Simulation summary

InGaZnO4 in the amorphous phase, O atom (neighbours Ga at 1.91 Å (which has 5 O), In at 2.11 Å (5 O), In at 2.15 Å (6 O); 2.41 Å from the defect) at an O vacancy (charge 0; the missing O was bonded to 1 In and 3 Ga; nearest metals Ga at 1.8 Å, Ga at 2.3 Å, Ga at 2.3 Å, In at 2.4 Å and Ga at 3.6 Å), 1 eV broadening, energy scale calibrated to ZnO's measured peak by LAK with a full core hole on r2SCAN geometries (remark: not checked against measurements; a learned potential made the glass; it may ionize in a larger cell) -> peak cross-section of the O K-edge absorption (1st of 5 peaks) 0.95 Mb, peak cross-section of the O K-edge absorption (2nd of 5 peaks) 0.78 Mb, peak cross-section of the O K-edge absorption (3rd of 5 peaks) 0.73 Mb, peak cross-section of the O K-edge absorption (4th of 5 peaks) 0.55 Mb, peak cross-section of the O K-edge absorption (5th of 5 peaks) 0.36 Mb